According to HISS, a vacancy on the Si site near the SiO2-on-4H-SiC(11-20) interface (in 4H-SiC at 0.7 Å from interface 2, a (3C, 1O)-coordinated site) (remark: one site in one model; the defect moves or rebonds away from this site; includes a wider rearrangement of the stack; its rebonding leaves an atom further out short of a bond; not converged with the cell's size; a broken-symmetry spin state; the same calculation in HSE06 missed its lab check) has a Hubbard U of the defect level, U_eff, with q = +1 as the middle charge state of 1.77 eV.

According to TASK, O-site N near the a-Al2O3/a-InGa3Zn2O8 interface (mixed Al/Ga coordination (2 Al, 1 Ga), 1.2 Å inside a-Al2O3 from interface 1) (remark: one site in one model; includes a wider rearrangement of the stack; not converged with the cell's size; an unsure charge correction; the same calculation in HSE06 missed its lab check) has a Hubbard U of the defect level, U_eff, with q = +4 as the middle charge state of 1.33 eV and a Hubbard U of the defect level, U_eff, with q = +3 as the middle charge state of -0.55 eV.